compound & system & method & remark & log10 θ$_{eq}$ of the intact molecule at 250 °C, neglecting reactions \\
\hline
methyl-terminated amorphous SiO$_{2}$ with residual OH (2.8 Si-CH$_{3}$ and 1.4 OH per nm²), a model of SiOCH & bis(ethylcyclopentadienyl)ruthenium adsorbed on a full inhibitor layer of 1,3-dimethylimidazol-2-ylidene (bound by IMe + H* → C5H9N2*; 0.7 per nm²), supercell area 1.45 nm², p$_{gas}$ = 10 Pa & transition-state theory on HSE06-D3(BJ)//r2SCAN+rVV10 & not checked against measurements; one patch of a glass that a learned potential made; the slab may have a lower form; with estimated vibrations & -5.7 \\